First-principles data

Task: estimate the HSE06-D3(BJ)//r²SCAN+rVV10 result for the reaction O-H* + SiMe3(OMe) → O-SiMe2(OMe)* + CH4 (first ligand exchange) on amorphous SiO2 with an areal OH density of 4.1 groups/nm² (periodic surface cell, 1.45 nm²) (remark: r2SCAN+rVV10 missed its lab check on barriers; a higher saddle may lie on the way; one patch of a glass that a learned potential made; the reference surface relaxed to a lower form).
Answer: activation barrier (from the adsorbed state) 1.93 eV, transition-state energy (relative to the separated reactants) 0.82 eV, reverse barrier (from the adsorbed products) 2.73 eV and overall barrier (largest rise from any state to a later one, desorption included) 1.93 eV

Task: estimate the ωB97X-D3(BJ) result for gaseous GaMe3(OMe2) (name: (dimethyl ether)trimethylgallium).
Answer: Ga-C distance (center to ligand) 1.986 Å, Ga-O distance 2.197 Å, smallest C-Ga-C angle 118 degrees, largest C-Ga-C angle 119 degrees, smallest C-Ga-O angle 97 degrees and largest C-Ga-O angle 98 degrees

Q: What does HSE06 on r²SCAN+rVV10 geometries give for polar orthorhombic (Pca21) Hf0.5Zr0.5O2 with Ce on 6.25% of the cation sites ((001) film at +2% biaxial strain, one quasi-random Hf15Zr15Ce2O64 cell) (remark: not checked against measurements)?
A: The theoretical band gap (counting any defect levels) is 3.85 eV.

Q: What does r²SCAN give for an O vacancy with added NH near the a-Al2O3/a-InGaZnO4 interface (5.1 Å into the a-Al2O3 from interface 1) (remark: one site in one model; this method missed its lab check)?
A: The N-H bond length (charge state 0) is 1.021 Å, the harmonic N-H stretch wavenumber (charge state 0) is 3432 cm-1, the anharmonic N-H stretch wavenumber (charge state 0) is 3286 cm-1, the harmonic N-D stretch wavenumber (charge state 0) is 2508 cm-1 and the anharmonic N-D stretch wavenumber (charge state 0) is 2429 cm-1.

Task: estimate the r²SCAN-D4//ωB97X-D3(BJ) result for the gas-phase dissociative electron attachment e⁻ + Ni(dmap) → Ni⁻ + dmap (dmap: 1-dimethylamino-2-propoxo) (remark: not checked against measurements; the double hybrid and the other functionals disagree).
Answer: thermochemical threshold energy at 0 K 2.57 eV

Q: What does RPBE ΔSCF on r²SCAN+rVV10 geometries give for a C atom (bonded to 2 O and C) of intact adsorbed CF3COOH on p(2×1)-O/Mo(110) (0.5 ML, threefold hollow) (adsorbed at a surface density of 0.89 × 10¹⁴ per cm²) (remark: its lab check passed, but had no case like this; at best metastable, as a reacted form is lower)?
A: The core-level C 1s binding energy (from the Fermi level, calibrated to one measured line) is 287.36 eV.

Task: estimate the ωB97X-D3(BJ) result for gaseous ZrHF⁺ (doublet, cation of: fluorohydridozirconium).
Answer: Hirshfeld charge on the Zr atom 1.31 e, Hirshfeld charge on the H atom -0.13 e, Hirshfeld charge on the F atom -0.18 e, Hirshfeld spin population on the Zr atom 0.99, Hirshfeld spin population on the H atom 0.01 and Hirshfeld spin population on the F atom 0.00

Task: estimate the r²SCAN+rVV10 result for the reaction CF3C2H4SH → C3H4F3S* + H* (by S-H scission) on amorphous Al2O3 with 7.2 OH per nm² (1.11 nm² cell) (remark: this method missed its lab check on barriers; a lower path may exist; one patch of a glass that a learned potential made; the slab has a lower form).
Answer: activation barrier (from the adsorbed state) 0.88 eV and transition-state energy (relative to the separated reactants) -0.11 eV

Task: estimate the r²SCAN result for wz-ZnO ((0001) film, biaxial strain ε = +2%, lowest-lying unconstrained +P to −P path found, 48 f.u.) (remark: not checked against measurements).
Answer: switching barrier 53.9 meV per formula unit

Task: estimate the optB88-vdW//rev-vdW-DF2 result for CH3N(CH)NH2(ads) → CH3NCH(ads) + NH2(ads) on Ru(0001) (remark: not checked against measurements).
Answer: reaction energy (each species adsorbed separately) -1.67 eV

Q: What does harmonic transition-state theory on optB88-vdW//rev-vdW-DF2 give for the reaction AlO* → Al* + O* on W(110) (remark: the same calculation in rev-vdW-DF2 missed its lab check on barriers)?
A: The log10 of the forward rate constant in s⁻¹ (200 °C) is 11.7, the log10 of the forward rate constant in s⁻¹ (300 °C) is 11.9, the log10 of the forward rate constant in s⁻¹ (400 °C) is 12.0 and the log10 of the backward rate constant in s⁻¹ (300 °C, per site at unit coverages) is 8.8.

Task: estimate the HSE06 on r²SCAN+rVV10 geometries result for h-BN-like GaN with 8.33% Er substitution on the cation sublattice, layers constrained to be planar (unstressed, disorder represented by a single Ga44Er4N48 quasirandom cell) (remark: not checked against measurements).
Answer: energy relative to the wurtzite phase 419.8 meV per formula unit

Q: What does HSE06 (partly with r²SCAN force constants) + T-matrix and Boltzmann transport give for a Se substitutional in Si (q = +1, S = 1/2, n_def = 1 × 10²⁰ cm⁻³, no scattering by free electrons or holes) (remark: the same calculation in r2SCAN missed its lab check on dopants that give free carriers; leaves out scattering by the defect's spin or reorientation; from a small supercell, whose images affect the defect strongly)?
A: The reduction of the lattice thermal conductivity at 300 K is 56 % and the added thermal resistivity at 300 K is 7.3 m K/kW.

Task: estimate the PBE0-D3(BJ)//ωB97X-D3(BJ) result for the gas-phase dissociative electron attachment e⁻ + Mo(O)Me → MoO⁻ + CH3 (remark: not checked against measurements; a ground state's spin is unsure).
Answer: thermochemical threshold energy at 0 K 1.88 eV

Q: What does r²SCAN give for w-GaN:Lu with Lu at 16.7% of cation sites (stress-free, Ga40Lu8N48 SQS supercell, one configuration, monodomain) (remark: not checked against measurements)?
A: The elastic constant C11 is 300 GPa, the elastic constant C12 is 132 GPa, the elastic constant C13 is 112 GPa, the elastic constant C33 is 294 GPa and the elastic constant C44 is 81 GPa.

Task: estimate the r²SCAN result for an In atom (neighbours O at 2.11, 2.12, 2.15, 2.18 and 2.24 Å; nearest metal Ga at 3.00 Å; 2.11 Å from the defect) at an O vacancy (charge +1; the missing O was bonded to 3 In; nearest metals In at 2.0 Å, In at 2.1 Å, In at 2.3 Å, In at 3.3 Å and Ga at 3.6 Å) in a-InGaZnO (In:Ga:Zn = 3:1:1) (remark: a learned potential made the glass; it may ionize in a larger cell; this form is never the stable one in HSE06).
Answer: net s spin on the atom (in its PAW sphere) 0.036 electrons, net p spin on the atom (in its PAW sphere) 0.026 electrons and net d spin on the atom (in its PAW sphere) 0.008 electrons

Task: estimate the scalar-relativistic r²SCAN result for a pair of neutral Ne and Ni atoms in vacuum (lowest electronic state found, unrestricted calculation).
Answer: net number of unpaired spins (1.8 Å apart) 2, net number of unpaired spins (2 Å apart) 2, net number of unpaired spins (2.2 Å apart) 2, net number of unpaired spins (2.4 Å apart) 2 and net number of unpaired spins (2.6 Å apart) 2

Q: What does r²SCAN with spin–orbit coupling + Boltzmann transport with a constant relaxation time give for Pt13In9 (space group C2/m) (r2SCAN-relaxed structure, b < c < a) (remark: the same calculation in r2SCAN missed its lab check on Hall coefficients for a constant mean free path; the mean Hall coefficient's sign depends on the scattering that is assumed)?
A: The ordinary weak-field Hall coefficient at 295 K (negative if electron-like) (averaged over directions) is 0.838 ×10⁻¹⁰ m³/C.

Task: estimate the r²SCAN+rVV10 result for magnesium-doped HfO2 in the polar Pca2_1 phase, Mg on 3.12% of cation sites with compensating V_O on 1.56% of O sites ((111) thin film, in-plane biaxial strain +3%, one Hf31MgO63 quasirandom supercell, homogeneous ferroelectric switching with the path passing through the tetragonal polymorph) (remark: the tetragonal structure is no minimum here, so the path may pass by others).
Answer: volume per cation site (at the transition state) 33.96 Å³ and theoretical band gap (at the transition state) 4.58 eV

Q: What does rev-vdW-DF2 give for 1H-NbS2 monolayer, free-standing, with one top-side S point vacancy and one V atom (landing site when arriving from above, periodic 47-atom sheet)?
A: The work function (on the atom's side) is 5.71 eV.

Q: What does r²SCAN+rVV10 give for Si-doped, O-deficient polar orthorhombic Pca2_1 Hf0.5Zr0.5O2 with Si on 6.25% of cation sites and uncompensated vacancies on 3.12% of O sites (at zero stress, one Hf15Zr15Si2O62 SQS realization, spatially uniform switching, roles of polar and spacer layers exchanged) (remark: the polar phase is strongly distorted)?
A: The volume per cation site (at the transition state) is 33.17 Å³ and the theoretical band gap (at the transition state) is 1.36 eV.

Q: What does ωB97M-V/SMD//B3LYP-D4 give for the second intermediate in the aqueous cleavage of the Ge-O bond of Ge(OH)2F-OGe(OH)3 (a cluster model of GeO2) by H2O2 (keeping its O-O bond) (3 further explicit waters, etchant at 1 mol/L, associative path; at this point: adduct)?
A: The Ge-O Wiberg bond order (bond to the leaving group) is 0.43, the intrinsic atomic orbital charge on the central Ge is 1.78 e and the intrinsic atomic orbital charge on the leaving O is -0.79 e.

Q: What does r²SCAN give for interfacial F in the Cu(111)/SiO2(0001) coincidence interface (crystalline SiO2, α-quartz structure, O-terminated) (substitution at the most compressed Cu site, coverage one solute per 0.66 nm², 4 and 1 surface cells matched, relative rotation 0°, SiO2 strained 2.8% and 2.8%) (remark: not checked against measurements; an idealized interface, with no sites tried inside the SiO2)?
A: The segregation energy from a substitutional site in bulk Cu (negative if bound) is -0.05 eV.

Task: estimate the DFT-LDA result for perovskite BaTiO3 with 7 Ba replaced by Ca in a supercell of 8 formula units (one quasi-random cell, stress-free, space group Pm, pseudocubic axes a ≤ b ≤ c, single domain at 0 K and fixed strain) (remark: the same calculation in r2SCAN+rVV10 missed its lab check; the cell is polar, so this may be a frozen ferroelectric's response).
Answer: lowest principal static permittivity 40.9, middle principal static permittivity 81.7 and highest principal static permittivity 167